Simulation summary

hexagonal potassium bismuthide (P63/mmc, no. 194), under an applied pressure of 1 GPa
functional: DFT-PBEsol
volumetric change: -7.085 %

cubic BBi2Ni6 (Fm-3m, no. 225), uniaxially strained by +1% along [110], zero transverse strain
functional: DFT-r2SCAN
mean nearest-neighbor separation: 2.147 Å
min. B–1NN distance: 1.974 Å
distance from B to its farthest first-shell neighbor: 1.977 Å

Ag3GeS4 (Pmn21), +2% uniaxial strain along [001]
functional: DFT-r2SCAN
lattice constant a: 7.749 Å
lattice parameter b: 6.795 Å
lattice parameter c: 6.787 Å
ρ_calc: 4.874 g/cc
mean nearest-neighbor separation: 2.333 Å
min. Ge–1NN distance: 2.230 Å

tetragonal AgBr2ClCs (I4/mmm, no. 139)
functional: r²SCAN0
remark: doubtful
computed minimum direct energy gap: 0.676 eV

orthorhombic Al5InRb4 (Imm2, no. 44), ε_biax = +2% in the (001) plane, all other strains zero
functional: MACE-MPA-0 (machine-learned potential)
energy relative to the unstrained structure: 3.280 meV per atom
avg. in-plane stress (+ = tension): 0.752 GPa

cubic MoPt3 (Pm-3m, no. 221), -1.5% biaxial strain parallel to (001)
functional: DFT-r2SCAN
magnetic moment: 0.53 μB per atom

cubic SiSn (F-43m, no. 216), +0.75% biaxial strain parallel to (111)
functional: DFT-r2SCAN
lattice constant a: 6.039 Å
ρ_calc: 4.428 g/cc
mean nearest-neighbor separation: 2.606 Å
min. Si–1NN distance: 2.606 Å
distance from Si to its farthest first-shell neighbor: 2.618 Å
strain perpendicular to the (111) plane: -0.317 %

cubic Mg2Se4Sn (Fd-3m, no. 227)
functional: LAK
formation energy per atom: -0.91 eV atom⁻¹

rhombohedral Mn3V4 (R-3m, no. 166)
functional: DFT-PBEsol
mean atomic volume: 11.6 A^3/atom

monoclinic Au2CaGeS2Se2 (C2, no. 5), -2.4% biaxial strain parallel to (100)
functional: r²SCAN+D3(BJ)
effective mass of electrons: 0.29 mₑ

orthorhombic FeNb8 (Fmmm, no. 69)
functional: DFT-HSE06
mean atomic volume: 17.0 A^3/atom

rhombohedral CHf2In2 (R-3m, no. 166), +3% biaxial strain parallel to (0001)
functional: rev-vdW-DF2
mean atomic volume: 20.5 A^3/atom

ZnTiO3 (R32)
functional: DFT-HSE06
ρ_calc: 5.144 g/cc
mean nearest-neighbor separation: 1.942 Å
expt.: ZnTiO3 (R-3): density 5.16 g/cm³

trigonal Mo4Ni3Ru3 (P3m1, no. 156)
functional: DFT-r2SCAN
density of states N(E) averaged over approximately E_F ± 0.2 eV: 1.192 states/eV per atom

anti-K2NiF4-type Bi2Ca4O, sheared by +3.6% between the [001] and [100] axes
functional: PET-OMat-S (machine-learned potential)
energy relative to the unstrained structure: 2.756 meV per atom
stress in shear: 0.913 GPa

hexagonal Ba2GeSnZn2 (P-6m2, no. 187), uniaxially strained by +3% along [0001], zero transverse strain
functional: TASK
density of states N(E) averaged over approximately E_F ± 0.2 eV: 0.181 states/eV per atom